SevenNet-0+D3(BJ) (machine-learned potential) predicts that monoclinic Cs$_2$BaZn$_2$Se$_4$ [C2/m] (remark: without LO-TO splitting) has a highest optical phonon frequency at Γ of 203 cm-1.
PET-OMat-S (machine-learned potential) gives monoclinic Ir$_2$Co$_2$PdAl$_5$ [C2/m] (remark: without LO-TO splitting) a highest optical phonon frequency at Γ of 355 cm-1.
HSE06 gives rhombohedral zinc metasilicate [R3c] (remark: without LO-TO splitting) a highest optical phonon frequency at Γ of 852 cm-1.
SevenNet-l3i5 (machine-learned potential) predicts that orthorhombic Co$_3$Pt$_2$PdNi$_6$ [Pmm2] (remark: without LO-TO splitting) has a highest optical phonon frequency at Γ of 280 cm-1.
PBEsol gives Au₂GaLuBa₂Te₆ [C2/m, No. 12] (remark: without LO-TO splitting) a highest optical phonon frequency at Γ of 160 cm-1.
MACE-MPA-0 (machine-learned potential) gives orthorhombic lutetium tantalate [Cmc2$_1$] (remark: without LO-TO splitting) a highest optical phonon frequency at Γ of 922 cm-1.
PET-MAD-S 1.6 (machine-learned potential) predicts that Cd2NF [Fd-3m] (remark: without LO-TO splitting) has a highest optical phonon frequency at Γ of 553 cm-1.
SevenNet-l3i5 (machine-learned potential) gives monoclinic La$_2$YAu$_3$O$_6$ [C2/m] (remark: without LO-TO splitting) a highest optical phonon frequency at Γ of 607 cm-1.
SevenNet-0 (machine-learned potential) gives Sc2MnAg [P4/mmm] (remark: without LO-TO splitting) a highest optical phonon frequency at Γ of 204 cm-1.
PBEsol gives NbW4V5 [P4/mmm] (remark: without LO-TO splitting) a highest optical phonon frequency at Γ of 321 cm-1.
HSE06 predicts that cubic Zn$_3$MgO [Pm-3m] (remark: without LO-TO splitting) has a highest optical phonon frequency at Γ of 254 cm-1.
SevenNet-l3i5 (machine-learned potential) predicts that tetragonal CaRhAs [P4$_2$/mmc] (remark: without LO-TO splitting) has a highest optical phonon frequency at Γ of 376 cm-1.